Calculated properties

Formula & Space group & Functional & Result \\
\hline
K$_2$HAsO$_4$·6H$_2$O & Cc & r2SCAN meta-GGA & effective mass of electrons 0.57 m_0 \\
Ba$_3$Gd$_2$O$_5$Br$_2$ & I4/mmm & r2SCAN meta-GGA & magnetization M 0.00 μB/atom \\
C$_{12}$H$_{11}$Br$_2$NO$_2$ & P$\bar{1}$ & r²SCAN+rVV10 & H–N nearest-neighbor distance 1.01 Å; C–H nearest-neighbor distance 1.08 Å; C–O nearest-neighbor distance 1.21 Å; C–N nearest-neighbor distance 1.35 Å; d$_{NN}$(C–C) 1.37 Å; C–Br nearest-neighbor distance 1.90 Å \\
Th$_3$P$_2$N$_2$ & R$\bar{3}$m & r2SCAN meta-GGA & V/N 21.6 Å^3/atom \\
Nd$_3$NiGaS$_7$ & P6$_3$ & r2SCAN meta-GGA & Ga quadrupolar coupling constant C$_Q$ (absolute value) 1.01 MHz; highest NQR transition frequency for Ga 0.504 MHz \\
SrAg$_3$Ga$_2$ & C2/m & r2SCAN meta-GGA & width of the energy range where the principal components of Re ε differ in sign 0.00 eV; average interband contribution to Im(ε) in the 800–2500 nm range 45 \\
C$_{18}$H$_{16}$BrNO$_2$ & P$\bar{1}$ & r²SCAN+rVV10 & average Bader charge of C 0.08 e; average Bader charge of H 0.15 e; average Bader charge of O -1.28 e; average Bader charge of N -1.21 e; average Bader charge of Br -0.10 e \\
C12H14CuF3O2 & P-1 & r²SCAN+rVV10 & E above hull 259 meV/atom; E$_{coh}$ per atom 4.65 eV per atom; calculated density 1.71 g/cm3 \\
Li$_3$Pu$_2$TiS$_6$ & C2/m & r2SCAN meta-GGA & effective mass of electrons 0.82 m_0 \\
Sc$_6$Ni$_2$Pd & Immm & r2SCAN meta-GGA & formation energy from the elements -0.43 eV per atom \\
V2Rh5Pt & Amm2 & r2SCAN meta-GGA & ρ × λ (worst axis) 12.0 ×10⁻¹⁶ Ω m² \\
C$_{13}$H$_{18}$N$_4$O$_3$ & C2/c & r²SCAN+rVV10 shifted to the HSE06 gap & photon energy hν at the 1 per micron onset of direct absorption 5.12 eV; calculated offset of the absorption onset above the band gap 0.70 eV; photon energy hν at the 10 per micron onset of direct absorption 5.39 eV; direct absorption coefficient at 589 nm 0.00 per μm; limiting efficiency of a 0.5-micrometre-thick solar cell based on the direct absorption spectrum 0.0 % \\
TlAsTeO6 & P312 & r2SCAN meta-GGA & basal-plane hole effective mass 1.4 m_0; hole effective mass along the c axis 0.47 m_0 \\
SrAu$_4$Ga$_2$Sn & R$\bar{3}$m & r2SCAN meta-GGA & formation energy from the elements -0.37 eV per atom \\
MgPt$_6$Cu & Fm$\bar{3}$m & r2SCAN meta-GGA & DOS at the Fermi level 0.78 per eV per atom \\
Ag4Zn & I4/mmm & r2SCAN meta-GGA & V/N 16.6 Å^3/atom \\